First-principles data

With HSE06 ΔSCF, we obtain for an O atom (bonded to 2 Ga at 1.80 to 1.91 Å and 1 Zn at 1.95 Å; 2.7 Å from the defect's centre; 5.6 Å into the amorphous InGa3Zn2O8 from the other interface) at an O vacancy with added N (charge 0; spin moment 1 μB; 6.4 Å into the amorphous InGa3Zn2O8 from the interface) in a stack of bilayer of a-HfO2 on top of a-InGa3Zn2O8 (remark: atoms' shifts narrowly missed their lab check; one small model of the interface; the mean of any spin-split line) a core-level O 1s binding-energy shift (relative to the mean line inside the amorphous InGa3Zn2O8 without the defect) of -0.05 eV. Calculations on an O atom (neighbours Zn at 1.86 Å (which has 4 O), In at 2.04 Å (6 O), In at 2.17 Å (5 O); 2.55 Å from the defect) at interstitial H (charge -1; as H on metal; nearest metals In at 1.9 Å, In at 2.0 Å, Zn at 2.8 Å, In at 2.9 Å and Zn at 3.1 Å) in amorphous In-Zn oxide (In:Zn = 1:2) with LAK ΔSCF on r²SCAN geometries (remark: not checked against measurements; a learned potential made the glass; usually not the lowest form at this charge; without the cell's charged background, about 0.2 eV higher per unit of positive charge) yield a core-level O 1s binding-energy shift (relative to its element's mean in the defect-free film) of -0.56 eV.